First-principles data

RhAsSe in #198 | PBEsol | G_VRH: 89.56 GPa | Young's modulus E in the Hill approximation: 224.6 GPa | stiffness matrix element C11: 311.7 GPa | stiffness matrix element C12: 72.18 GPa | stiffness matrix element C44: 73.64 GPa | VRH Poisson's ratio: 0.254
ZrSr3Ba3O8 in #12 | SOGGA11 | G_VRH: 38.82 GPa | Young's modulus E in the Hill approximation: 97.66 GPa | energy of mixing ΔE_mix (reference states: Sr6ZrO8 and Ba6ZrO8, both in space group Fm-3m): 14.54 meV atom⁻¹ | VRH Poisson's ratio: 0.258 | aggregate compressional wave velocity V_P: 4.854 km/s | transverse elastic wave velocity in the polycrystal: 2.773 km/s